Computed values

We ran PBEsol on HSE06 geometries on the Ag(Zn)–N(O) complex in wurtzite zinc oxide (charge -1, spin 1/2, about C3v symmetry, nucleus: Zn with 4 O at 1.97 to 2.01 Å, 2.96 Å from the atom with the most spin) (remark: the isotropic part lacks core polarization) and found that its isotropic ⁶⁷Zn hyperfine coupling a is 0.60 MHz and its axial ⁶⁷Zn hyperfine coupling b (A∥ = a + 2b) is 0.28 MHz. We ran G0W0@ωB97X-D3(BJ)//ωB97X-D3(BJ) on gaseous GaHBr2 (name: dibromohydridogallium) (remark: not checked against measurements) and found that its binding energy of occupied level 2 (counted from the highest, with levels of like energy grouped) is 11.0 eV, its binding energy of occupied level 3 (counted from the highest, with levels of like energy grouped) is 11.0 eV, its binding energy of occupied level 4 (counted from the highest, with levels of like energy grouped) is 11.6 eV, its binding energy of occupied level 5 (counted from the highest, with levels of like energy grouped) is 12.4 eV, its binding energy of occupied level 6 (counted from the highest, with levels of like energy grouped) is 12.7 eV and its binding energy of occupied level 7 (counted from the highest, with levels of like energy grouped) is 15.9 eV. We ran r2SCAN on a Ga atom (bonded to 5 O; 3.29 Å from the defect) at interstitial H (charge +1; as a hydroxyl; nearest metals Ga at 2.5 Å, In at 2.6 Å, Ga at 2.6 Å, In at 2.7 Å and In at 2.9 Å) in amorphous In-Ga mixed oxide with a molar In-to-Ga ratio of 1:2 (remark: not checked against measurements; a learned potential made the glass; without the cell's charged background, about 0.2 eV higher per unit of positive charge; with the core hole its sign may differ) and found that its initial-state Ga 1s binding-energy shift (relative to its element's mean in the defect-free film) is -0.43 eV and its initial-state Ga 1s binding-energy shift (relative to the same atom without the defect) is 0.06 eV. When the band of the symmetric Hf-O stretch of O bonded to two Hf and Mo (mixed with the antisymmetric Mo-F stretch of F bonded to Hf and Mo; Hf-O stretch of OH bonded to two Hf; one mode per cell) at the reacting site before the step O-MoF5* + H2O → O-MoF4(OH)* + HF (earlier: MoF6 binds at O-H and loses F as HF) on hydroxylated m-HfO2(-111) with 2.3 terminal and 2.3 bridging OH groups per nm² (cell area 1.3 nm²) is calculated with PBEsol (remark: other bonds also changed, which the equation doesn't show), the mean length of the stretching bonds is 2.156 Å.